Simulation summary

## Ca4CoSe5 (R-3m)
r2SCAN results
formation energy: -1.84 eV per atom

## ordered ScCu2Si0.5Ge0.5C (#38)
AM05 results
remark: doubtful: it includes the strain energy of another functional's geometry
formation energy: -0.07 eV per atom

## Hf2VC2N (Imm2)
PET-MAD-S 1.6 (machine-learned potential) results
formation energy: -1.18 eV per atom

## Ba3Al2GeSi (C2/c)
r2SCAN results
formation energy: -0.52 eV per atom

## NiAg2Sn4 (#12)
r2SCAN results
formation energy: 0.01 eV per atom

## CuAlGaTe4 (#16)
HSE06 results
remark: doubtful: it includes the strain energy of another functional's geometry
formation energy: -0.36 eV per atom

## Sc2Ni8ZnAu (#115)
r2SCAN results
formation energy: -0.39 eV per atom

## TiHf2S5Se (#8)
PET-OMat-S+D3(BJ) (machine-learned potential) results
formation energy: -1.54 eV per atom

## Cs2MgSnS4 (#121)
r2SCAN-L results
formation energy: -1.19 eV per atom

## Co5Cu4 (#139)
r2SCAN results
formation energy: 0.10 eV per atom

## WAl2 (#139)
RPA@r2SCAN results
formation energy: 0.05 eV per atom

## Ta3Al4 (#71)
rSCAN results
remark: doubtful: it includes the strain energy of another functional's geometry
formation energy: -0.21 eV per atom

## Cr5W2 (I4/mmm)
revTPSS results
remark: doubtful: it includes the strain energy of another functional's geometry
formation energy: 0.12 eV per atom

## Ni4Ru5Cu (#123)
MACE-MPA-0 (machine-learned potential) results
formation energy: 0.22 eV per atom

## NbIr2Al3 (#123)
rMS-RPBEl results
formation energy: -0.77 eV per atom

## TaSn2SSe5 (#156)
SCAN results
remark: doubtful: it includes the strain energy of another functional's geometry
formation energy: -0.48 eV per atom

## NaCuHgSiS4 (#82)
LDA results
formation energy: -0.67 eV per atom

## Zr2HgSn (#123)
PET-OMat-S (machine-learned potential) results
formation energy: -0.30 eV per atom

## Ti2MoNi (Fm-3m)
r2SCAN results
formation energy: -0.28 eV per atom

## HoFe3Zn2 (#191)
r2SCAN results
formation energy: -0.06 eV per atom

## ordered Ga0.8Al0.2As0.4Sb0.6 (#44)
SevenNet-0+D3(BJ) (machine-learned potential) results
formation energy: -0.18 eV per atom

## Al4N3As (#8)
PBEsol results
formation energy: -0.88 eV per atom

## TcPt3O6 (#65)
PBEsol results
formation energy: -0.56 eV per atom

## CoNi7 (#225)
optB86b-vdW results
remark: doubtful: it includes the strain energy of another functional's geometry
formation energy: 0.01 eV per atom

## KLiCrO4 (#82)
r2SCAN+rVV10 results
remark: doubtful: it includes the strain energy of another functional's geometry
formation energy: -2.07 eV per atom

## Y2PdZnO6 (#148)
SCAN+rVV10 results
formation energy: -2.52 eV per atom

## ordered TiS0.4Se0.8Te0.8 (#156)
HSE06 results
remark: doubtful: it includes the strain energy of another functional's geometry
formation energy: -1.12 eV per atom

## Nb2CSb MAX phase (P63/mmc)
PET-OMat-S (machine-learned potential) results
formation energy: -0.43 eV per atom

## HfTa3Si2C6 (#156)
r2SCAN results
formation energy: -0.13 eV per atom

## Rb2AgP (#63)
PBEsol results
formation energy: -0.31 eV per atom

## Nb2TaW6 (#12)
HSE06 results
formation energy: -0.07 eV per atom

## Be4HgTe5 (#119)
r2SCAN results
formation energy: -0.37 eV per atom